crystal  case  method  remark  local moment on the Ta atom (charge +4, in its PAW sphere) [μB]  local moment on the Ta atom (charge +2, in its PAW sphere) [μB]  local moment on the Ta atom (charge 0, in its PAW sphere) [μB]  local moment on the Ta atom (charge -2, in its PAW sphere) [μB]
zircon (ZrSiO₄)  Taᵢ center  r2SCAN  the spin is unsure; a lower state may be missing; this charge state isn't settled  0.49  0.54  0.63  0.52